Computed values

According to r2SCAN meta-GGA, TaIrO<sub>4</sub> (space group No. 13) has a mean Ir-site bond distance (CN = 6) of 2.049 Å.
At the GGA-PBEsol level, IrRuNiSi3 (space group Pm) shows a mean Ir-site bond distance (CN = 6) of 2.483 Å.